{"formula": "YWO4", "sg": "C2", "xc": "r²SCAN+U", "electrons per atom (filled shells, Y 4d)": 1.1, "band centre from the valence band top (filled shells, Y 4d) [eV]": -5.45, "electrons per atom (filled shells, W 5d)": 3.3, "band centre from the valence band top (filled shells, W 5d) [eV]": -5.77, "electrons per atom (filled shells, O 2p)": 4.9, "band centre from the valence band top (filled shells, O 2p) [eV]": -5.01}
{"formula": "ZrPd2In2", "sg": "Pmmn", "xc": "r²SCAN", "electrons per atom (filled shells, In 5p)": 2.2, "band centre from the Fermi level (filled shells, In 5p) [eV]": -2.72}
{"formula": "Ce2US6", "sg": "Immm", "xc": "r²SCAN", "electrons per atom (filled shells, Ce 5d)": 2.0, "electrons per atom (filled shells, Ce 4f)": 1.1, "band centre from the valence band top (filled shells, Ce 4f) [eV]": -1.37, "electrons per atom (filled shells, U 6d)": 2.3, "electrons per atom (filled shells, U 5f)": 2.9, "band centre from the valence band top (filled shells, U 5f) [eV]": -0.93}
{"formula": "Ni2IrAu", "sg": "No. 123", "xc": "r²SCAN", "electrons per atom (filled shells, Ni 3d)": 8.8, "band centre from the Fermi level (filled shells, Ni 3d) [eV]": -1.84, "electrons per atom (filled shells, Ir 5d)": 8.0, "band centre from the Fermi level (filled shells, Ir 5d) [eV]": -3.49, "electrons per atom (filled shells, Au 5d)": 9.7, "band centre from the Fermi level (filled shells, Au 5d) [eV]": -4.80}
{"formula": "Pt2ZnGa4", "sg": "No. 166", "xc": "r²SCAN", "electrons per atom (filled shells, Pt 5d)": 9.0, "band centre from the Fermi level (filled shells, Pt 5d) [eV]": -4.04, "electrons per atom (filled shells, Zn 3d)": 9.9, "band centre from the Fermi level (filled shells, Zn 3d) [eV]": -7.55, "electrons per atom (filled shells, Ga 4s)": 1.2, "band centre from the Fermi level (filled shells, Ga 4s) [eV]": -6.48}
{"formula": "InPa2Se6", "sg": "C2/m", "xc": "r²SCAN+rVV10", "electrons per atom (filled shells, In 5s)": 1.0, "band centre from the Fermi level (filled shells, In 5s) [eV]": -6.68, "electrons per atom (filled shells, In 5p)": 1.6, "electrons per atom (filled shells, Pa 6d)": 2.6, "electrons per atom (filled shells, Pa 5f)": 1.7, "band centre from the Fermi level (filled shells, Pa 5f) [eV]": -1.63}
{"formula": "Rb5GdCr4O16", "sg": "No. 10", "xc": "r²SCAN", "electrons per atom (filled shells, Rb 4p)": 6.0, "band centre from the valence band top (filled shells, Rb 4p) [eV]": -8.44, "electrons per atom (filled shells, Gd 5d)": 1.1, "band centre from the valence band top (filled shells, Gd 5d) [eV]": -2.92, "electrons per atom (filled shells, Gd 4f)": 7.1, "band centre from the valence band top (filled shells, Gd 4f) [eV]": -2.77}
{"formula": "ZnIn2GaSn2", "sg": "Ibam", "xc": "r²SCAN", "electrons per atom (filled shells, Zn 3d)": 10, "band centre from the Fermi level (filled shells, Zn 3d) [eV]": -7.63, "electrons per atom (filled shells, In 5s)": 1.5, "band centre from the Fermi level (filled shells, In 5s) [eV]": -4.31, "electrons per atom (filled shells, In 5p)": 1.5, "band centre from the Fermi level (filled shells, In 5p) [eV]": -3.86}